DFT results

r2SCAN gives an O atom (bonded to 2 In and 1 Ga; 2.49 Å from the defect) at an O vacancy (charge +2; the missing O was bonded to 1 In and 2 Ga; nearest metals Ga at 2.0 Å, In at 2.1 Å, In at 2.8 Å, Ga at 3.0 Å and Ga at 3.1 Å) in amorphous InGaZnO4 (cooled at 270 K/ps) (remark: such values missed their lab check; a learned potential made the glass) a quadrupole coupling C_Q of ¹⁷O of 5.83 MHz and a field-gradient asymmetry η of 0.11.
LAK on r2SCAN geometries predicts that an O atom (bonded to 1 In and 2 Ga at 1.82 to 2.14 Å) in amorphous In-Ga oxide (In:Ga = 1:2) (defect-free, quenched sample 7) (remark: such values missed their lab check; a learned potential made the glass) has a quadrupole coupling C_Q of ¹⁷O of 3.97 MHz.
LAK on r2SCAN geometries predicts that an O atom (bonded to 3 In and 1 Ga; 3.48 Å from the defect) at an O vacancy holding one H (charge -1; as H on metal; the missing O was bonded to 1 In, 2 Ga and 1 Zn; nearest metals Zn at 2.1 Å, In at 2.2 Å, Ga at 2.2 Å, Ga at 2.8 Å and Zn at 3.1 Å) in non-crystalline In–Ga–Zn oxide with [In]:[Ga]:[Zn] = 1:4:1 (remark: such values missed their lab check; a learned potential made the glass; it may ionize in a larger cell; metals trap two of the electrons, and in HSE06 such forms are almost never as stable as charge +1) has a quadrupole coupling C_Q of ¹⁷O of 2.78 MHz.
r2SCAN with semicore states gives an O atom (bonded to 4 In at 2.10 to 2.46 Å) in non-crystalline In–Ga–Zn oxide with [In]:[Ga]:[Zn] = 3:1:1 (quenched, defect-free, sample ID 6) (remark: such values missed their lab check; a learned potential made the glass) a quadrupole coupling C_Q of ¹⁷O of 2.65 MHz.
HSE06 on r2SCAN geometries predicts that an O atom (bonded to 2 Ga and 2 Zn; to 1 Ga and 2 Zn without the defect; 2.95 Å from the defect) at interstitial H (charge -1; as H on metal; nearest metals Ga at 1.5 Å, Ga at 2.6 Å, Zn at 2.9 Å, Zn at 3.0 Å and Ga at 3.1 Å) in amorphous Ga-Zn oxide (Ga:Zn = 1:2) (remark: such values missed their lab check; a learned potential made the glass; usually not the lowest form at this charge; includes a lasting rearrangement of the glass) has a quadrupole coupling C_Q of ¹⁷O of 3.14 MHz.
LAK on r2SCAN geometries predicts that an O atom (bonded to 1 In and 2 Zn; 3.72 Å from the defect) at an O vacancy holding one H (charge +1; as H on metal; the missing O was bonded to 2 In and 2 Zn; nearest metals Zn at 1.9 Å, In at 2.1 Å, In at 2.2 Å, Zn at 2.7 Å and Zn at 3.4 Å) in amorphous In-Zn mixed oxide with a molar In-to-Zn ratio of 1:2 (remark: such values missed their lab check; a learned potential made the glass; includes a lasting rearrangement of the glass) has a quadrupole coupling C_Q of ¹⁷O of 4.16 MHz.
LAK on r2SCAN geometries predicts that an O atom (bonded to 3 In and 1 Zn at 1.96 to 2.37 Å) in amorphous In-Ga-Zn oxide (In:Ga:Zn = 2:1:3) (defect-free, quenched sample 6) (remark: such values missed their lab check; a learned potential made the glass) has a quadrupole coupling C_Q of ¹⁷O of 2.55 MHz.
r2SCAN gives an O atom (bonded to 2 In and 1 Ga; to 3 In and 1 Ga without the defect; 2.58 Å from the defect) at an O vacancy (charge +2; the missing O was bonded to 4 In; nearest metals In at 2.3 Å, In at 2.5 Å, In at 2.6 Å, In at 2.9 Å and In at 3.2 Å) in non-crystalline In–Ga–Zn oxide with [In]:[Ga]:[Zn] = 3:2:1 (remark: such values missed their lab check; a learned potential made the glass) a quadrupole coupling C_Q of ¹⁷O of 3.83 MHz and a field-gradient asymmetry η of 0.36.
HSE06 on r2SCAN geometries predicts that an O atom (bonded to 2 Ga and 1 Zn; 2.84 Å from the defect) at an O vacancy (charge +2; the missing O was bonded to 2 Ga and 1 Zn; nearest metals Zn at 2.2 Å, Ga at 2.4 Å, Ga at 2.9 Å, Zn at 3.3 Å and Ga at 3.3 Å) in amorphous Ga-Zn oxide (Ga:Zn = 5:1) (remark: such values missed their lab check; a learned potential made the glass; includes a lasting rearrangement of the glass) has a quadrupole coupling C_Q of ¹⁷O of 6.60 MHz.
HSE06 on r2SCAN geometries gives an O atom (bonded to 4 In; 2.91 Å from the defect) at an O vacancy (charge 0; the missing O was bonded to 3 In and 1 Ga; nearest metals In at 1.5 Å, In at 2.4 Å, Ga at 2.5 Å, In at 2.6 Å and In at 2.8 Å) in amorphous In-Ga mixed oxide with a molar In-to-Ga ratio of 3:1 (remark: such values missed their lab check; a learned potential made the glass; it may ionize in a larger cell; includes a lasting rearrangement of the glass) a quadrupole coupling C_Q of ¹⁷O of -4.14 MHz.
HSE06 on r2SCAN geometries gives an O atom (bonded to 4 Zn; 2.99 Å from the defect) at an O vacancy with one H 4.2 Å away (charge -1; as H on metal; the missing O was bonded to 4 Zn; the metals nearest to the vacant site are Zn at 1.5 Å, Zn at 1.7 Å, In at 2.1 Å, Zn at 2.7 Å and Zn at 3.3 Å) in non-crystalline In–Ga–Zn oxide with [In]:[Ga]:[Zn] = 1:1:4 (remark: such values missed their lab check; a learned potential made the glass; it may ionize in a larger cell; metals trap two of the electrons, and in HSE06 such forms are almost never as stable as charge +1) a quadrupole coupling C_Q of ¹⁷O of -2.24 MHz.
r2SCAN gives an O atom (bonded to 2 In and 1 Zn; to 3 In and 1 Zn without the defect; 3.48 Å from the defect) at an O vacancy (charge +2; the missing O was bonded to 2 In, 1 Ga and 1 Zn; nearest metals Ga at 1.6 Å, Zn at 2.1 Å, In at 2.6 Å, In at 2.8 Å and Zn at 3.4 Å) in non-crystalline In–Ga–Zn oxide with [In]:[Ga]:[Zn] = 2:1:2 (remark: such values missed their lab check; a learned potential made the glass) a quadrupole coupling C_Q of ¹⁷O of 5.59 MHz and a field-gradient asymmetry η of 0.47.
LAK on r2SCAN geometries predicts that an O atom (bonded to 2 In and 1 Ga at 1.83 to 2.13 Å) in non-crystalline In–Ga–Zn oxide with [In]:[Ga]:[Zn] = 2:3:1 (quenched, defect-free, sample ID 6) (remark: such values missed their lab check; a learned potential made the glass) has a quadrupole coupling C_Q of ¹⁷O of 4.61 MHz.
LAK on r2SCAN geometries gives an O atom (bonded to 3 Ga at 1.86 to 1.89 Å) in amorphous Ga-Zn mixed oxide with a molar Ga-to-Zn ratio of 2:1 (quenched, defect-free, sample ID 7) (remark: such values missed their lab check; a learned potential made the glass) a quadrupole coupling C_Q of ¹⁷O of 5.42 MHz.
HSE06 on r2SCAN geometries predicts that an O atom (bonded to 4 In; 3.65 Å from the defect) at an O vacancy (charge 0; the missing O was bonded to 3 In; nearest metals In at 1.9 Å, In at 2.0 Å, In at 2.3 Å, In at 2.5 Å and In at 3.4 Å) in In2O3 (amorphous) (remark: such values missed their lab check; a learned potential made the glass; it may ionize in a larger cell; includes a lasting rearrangement of the glass; the sign means little, as η is near 1) has a quadrupole coupling C_Q of ¹⁷O of 1.91 MHz.
HSE06 on r2SCAN geometries predicts that an O atom (of a hydroxyl; neighbours Zn at 2.04 Å (which has 4 O), Zn at 2.07 Å (4 O), In at 2.36 Å (5 O); H at 0.966 Å; 0.97 Å from the defect) at an O vacancy holding two H (charge +2; as one H on metal and a hydroxyl; the missing O was bonded to 1 In, 1 Ga and 2 Zn; nearest metals Zn at 2.0 Å, Zn at 2.0 Å, In at 2.2 Å, Ga at 2.4 Å and Zn at 3.4 Å) in non-crystalline In–Ga–Zn oxide with [In]:[Ga]:[Zn] = 1:1:2 (remark: such values missed their lab check; a learned potential made the glass) has a quadrupole coupling C_Q of ¹⁷O of -6.78 MHz and a field-gradient asymmetry η of 0.25.